Computed values

| compound | symmetry | functional | remark | enthalpy of mixing ΔH_mix from the P-3m1 end members Au3Cu2 and Ag3Cu2 [meV per atom] |
|---|---|---|---|---|
| Ag7Au2Cu6 | R3, rhombohedral | BLYP | doubtful: it includes the strain energy of another functional's geometry | -13.28 |